First-principles data

CaAl4O7 (C2/c) / HSE06 hybrid DFT / calculated VBM–CBM gap: 5.82 eV
(010) BiBeHf surface (Cmcm, orthorhombic) / r2SCAN+rVV10 / work function φ: 4.23 eV
ZnBeSe2 (I-42d) / AMSET without the carriers' screening of phonons (r2SCAN's bands fitted to HSE06's, with spin-orbit coupling) / relative contribution of polar optical phonons to hole scattering in the pure crystal at 900 K: 95 % / thermoelectric power factor (PF) anisotropy ratio, best/worst axis, with hole doping optimized for the best axis (AMSET, T = 900 K): 1.0 / maximum p-type power factor along the best axis at 900 K from AMSET: 17.1 μW/(cm K²) / σ (p = 10¹⁹ cm⁻³, 900 K, AMSET): 15 S/cm / hole mobility at p = 10¹⁹ cm⁻³ and 900 K (AMSET): 10 cm² V⁻¹ s⁻¹
GaY<sub>3</sub>S<sub>6</sub> (Cmc2<sub>1</sub>, orthorhombic) / r2SCAN's bands fitted to HSE06's (with spin-orbit coupling) / energy gap E<sub>g</sub> of the band structure used, at the HSE06+SOC level: 3.05 eV
HfZrRu2 (Fm-3m) / r2SCAN meta-GGA / rigidity modulus: 99 GPa / Young's modulus (Y): 256 GPa
(121) CuSiON surface (Pmc2<sub>1</sub>, orthorhombic) / r2SCAN meta-GGA (remark: may be polar) / γ<sub>surf</sub>: 1.84 J/m2
Si<sub>2</sub>BAs (I-42d, tetragonal) / r2SCAN+rVV10 / ρ<sub>calc</sub>: 3.65 g/cm^3 / decomposition energy (negative if stable): 8 meV per atom / cohesion energy: 4.85 eV per atom
Sc<sub>2</sub>Ba<sub>2</sub>O<sub>5</sub> (Pbam, orthorhombic), temperature: 300, carriers: electrons, doping: 19 / r2SCAN's bands with HSE06's correction to the gap (with spin-orbit coupling) / calculated E<sub>g</sub>^SOC: 4.17 eV
SnGa<sub>4</sub>Se<sub>7</sub> (Pc, monoclinic) / AMSET without the carriers' screening of phonons (r2SCAN's bands fitted to HSE06's, with spin-orbit coupling) / relative contribution of polar optical phonons to hole scattering in the pure crystal at 900 K: 98 % / thermoelectric power factor (PF) anisotropy ratio, best/worst axis, with hole doping optimized for the best axis (AMSET, T = 900 K): 2.4 / maximum p-type power factor along the best axis at 900 K from AMSET: 2.0 μW/(cm K²) / σ (p = 10¹⁹ cm⁻³, 900 K, AMSET): 1 S/cm / hole mobility at p = 10¹⁹ cm⁻³ and 900 K (AMSET): 0.0 cm² V⁻¹ s⁻¹
4H-ZnS (P63mc) / r2SCAN meta-GGA / formation energy from the elements: -0.98 eV per atom; vs observed: ZnS (phase not stated): formation enthalpy -48.5 kcal/mol (298 K)
Ti5CN4 (R-3m) / r2SCAN meta-GGA / relative spread of the superconducting gap over the Fermi surface (r2SCAN, with any SOC correction): 40 % / intrinsic London penetration depth from r²SCAN, with any correction for spin-orbit coupling: 39 nm / r2SCAN superconducting coherence length in the clean limit, including any spin-orbit correction: 65 nm / electron–phonon coupling constant times mean square phonon energy (r2SCAN, including any spin–orbit correction): 1255 meV² / electron-phonon-coupling-weighted log-average phonon energy: 35.6 meV
Ni<sub>8</sub>Si (I4/mmm, tetragonal) / r2SCAN, quasi-harmonic to first order / direction-averaged linear expansion coefficient α<sub>L</sub>(300 K) computed with the r2SCAN functional: 11.2 ppm/K / r2SCAN average linear TEC in the range 300–1000 K: 12.1 ppm/K / Grüneisen γ (300 K, r²SCAN): 2.01 / constant-volume thermal pressure coefficient at 300 K from the r2SCAN functional: 7.38 MPa/K